First-principles data

1. Mg2HfTiN4 [P2/m], neutral Ti vacancy, 32-atom cell: DFT-HSE06 (remark: doubtful: the moment doesn't fit the electron count, so bands are partly filled on this k-mesh) theoretical max. energy gap near EF 0.241 eV, theoretical gap between the highest occupied and lowest unoccupied levels 0.000 eV, total spin magnetic moment of the cell 2.75 Bohr magnetons, maximum spin magnetic moment on a single atom 0.458 Bohr magnetons